Computed values

[CCSD(T)//PBE0-D3(BJ)] gas-phase reaction W(CO)5 → W(CO)4 + CO: bond dissociation enthalpy (BDE) at 298 K = 174.9 kJ/mol
[r2SCAN-D4//PBE0-D3(BJ)] gas-phase reaction WCl2(NMe2)4 → WCl(NMe2)4 + Cl (remark: the functionals disagree widely): bond dissociation enthalpy (BDE) at 298 K = 325.3 kJ/mol
[r2SCAN-D4//PBE0-D3(BJ)] the gas-phase reaction Ti(NMe2)3(Me-amd) → Ti(NMe2)3 + Me-amd, Me-amd: N,N'-dimethylacetamidinato (remark: not checked against measurements): bond dissociation enthalpy (BDE) at 298 K = 368.9 kJ/mol
[CCSD(T)//PBE0-D3(BJ)] gas-phase reaction PMe2(iBu) → PMe2 + iBu: bond dissociation enthalpy (BDE) at 298 K = 299.7 kJ/mol
[r2SCAN-D4//PBE0-D3(BJ)] gas-phase reaction AlCl2(OSiH3) → AlCl(OSiH3) + Cl (remark: not checked against measurements): bond dissociation enthalpy (BDE) at 298 K = 479.3 kJ/mol
[CCSD(T)//PBE0-D3(BJ)] the gas-phase reaction WOF4(OH2) → WOF4 + H2O: bond dissociation enthalpy (BDE) at 298 K = 73.3 kJ/mol
[r2SCAN-D4//PBE0-D3(BJ)] gas-phase reaction AlH3(NMe3) → AlH3 + NMe3 (remark: this method missed its lab check): bond dissociation enthalpy (BDE) at 298 K = 139.1 kJ/mol
[PBE0-D3(BJ)] gas-phase reaction InCl3(py) → InCl3 + pyridine, py: pyridine (remark: this method missed its lab check): bond dissociation enthalpy (BDE) at 298 K = 133.3 kJ/mol, reaction entropy at 298 K and 1 bar = 152 J/(mol K)
[ωB97M(2)//PBE0-D3(BJ)] gas-phase reaction MoCl5(NCMe) → MoCl5 + MeCN, NCMe: acetonitrile (remark: this method missed its lab check): bond dissociation enthalpy (BDE) at 298 K = 65.2 kJ/mol
[CCSD(T)//PBE0-D3(BJ)] the gas-phase reaction WCp2H2 → WCp2H + H (remark: not checked against measurements): bond dissociation enthalpy (BDE) at 298 K = 312.8 kJ/mol
[CCSD(T)//PBE0-D3(BJ)] gas-phase reaction TaF(OH)4 → Ta(OH)4 + F: bond dissociation enthalpy (BDE) at 298 K = 606.5 kJ/mol
[ωB97M-V//PBE0-D3(BJ) in PySCF] gas-phase reaction SiMe3(OtBu) → SiMe2(OtBu) + Me: bond dissociation enthalpy (BDE) at 298 K = 397.6 kJ/mol
[r2SCAN-D4//PBE0-D3(BJ)] gas-phase reaction InH2(SiH3) → InH2 + SiH3 (remark: not checked against measurements): bond dissociation enthalpy (BDE) at 298 K = 242.7 kJ/mol
[ωB97M-V//PBE0-D3(BJ)] gas-phase reaction GaMe2(nBu) → GaMe2 + nBu (remark: not checked against measurements): bond dissociation enthalpy (BDE) at 298 K = 301.5 kJ/mol, reaction Gibbs free energy at 298 K and 1 bar = 243 kJ/mol, reaction Gibbs free energy at 500 K and 1 bar = 202 kJ/mol, reaction Gibbs free energy at 700 K and 1 bar = 162 kJ/mol
[ωB97M-V//PBE0-D3(BJ)] gas-phase reaction SnCl2(OiPr)2 → SnCl2(OiPr) + OiPr (remark: not checked against measurements): bond dissociation enthalpy (BDE) at 298 K = 310.8 kJ/mol, reaction Gibbs free energy at 298 K and 1 bar = 249 kJ/mol, reaction Gibbs free energy at 500 K and 1 bar = 204 kJ/mol, reaction Gibbs free energy at 700 K and 1 bar = 160 kJ/mol
[CCSD(T)//PBE0-D3(BJ)] gas-phase reaction W(SiMe3)F5 → WF5 + SiMe3 (remark: not checked against measurements): bond dissociation enthalpy (BDE) at 298 K = 192.6 kJ/mol